- ordered Mg0.75Zn0.25O in C2/c: HSE06 (remark: doubtful: it includes the strain energy of another functional's geometry) energy relative to the C2/m ordering with 42% unlike pairs 0.003 meV/atom
- Lu3InN4 in Cmmm: PBEsol energy relative to the C2/m ordering with 42% unlike pairs 1.012 meV/atom
- Hf3ZrN4 in C2/c: LAK (remark: doubtful: it includes the strain energy of another functional's geometry) energy relative to the C2/m ordering with 42% unlike pairs -0.216 meV/atom
- Ta3WC4 in P2/m: PET-MAD-S 1.6 (machine-learned potential) energy relative to the C2/m ordering with 42% unlike pairs 1.422 meV/atom
- ordered Sc0.75In0.25N in C2/c: PW91 (remark: doubtful: it includes the strain energy of another functional's geometry) energy relative to the C2/m ordering with 42% unlike pairs -0.517 meV/atom